Simulation summary

Q: What does vdW-DF-cx give for trigonal Mg$_4$SeTe$_3$ in P3m1 (+0.75% biaxial strain in the (0001) plane)?
A: The volume is 32.4 Å³/atom.

Q: What does HSE06 hybrid DFT give for trigonal CdHgSSe in P3m1 (+1.6% uniaxial strain along [0001])?
A: The computed band gap is 0.48 eV.

Task: estimate the PBE+D3(BJ) result for trigonal In$_5$GaSe$_5$S in P3m1 (+3% uniaxial strain along [1-100], other dimensions held).
Answer: energy relative to the unstrained cell 5.211 meV/atom and uniaxial stress, positive in tension 1.939 GPa

Q: What does revTPSS give for trigonal ScGaN$_2$ in P3m1?
A: The volume is 13.1 Å³/atom.

Task: estimate the GGA-PBEsol result for orthorhombic TiO$_2$ (titanium dioxide) in Pbcn (on the lattice of GeO2).
Answer: static permittivity 44.0
Experimentally, unstrained TiO2 (phase not stated) has a static permittivity of 100 (typical value).

Task: estimate the PET-MAD-S 1.6 (machine-learned potential) result for monoclinic In$_2$BAsSb$_2$ in Pm.
Answer: shear modulus (Hill average) 27.15 GPa, Young's modulus (Hill average) 70.24 GPa, Poisson's ratio (Hill average) 0.293, Vickers hardness (empirical estimate) 4.100 GPa, longitudinal speed of sound in a polycrystal 3.991 km/s and transverse speed of sound in a polycrystal 2.158 km/s

Q: What does r2SCAN meta-GGA give for cubic cesium antimonide (-3% uniaxial strain along [110])?
A: The volume is 48.8 Å³/atom.

Task: estimate the r2SCAN meta-GGA result for trigonal Cd$_2$SnSe$_2$Te in P3m1 (at 6 GPa).
Answer: density of states within about 0.2 eV of the Fermi level 0.120 states/eV per atom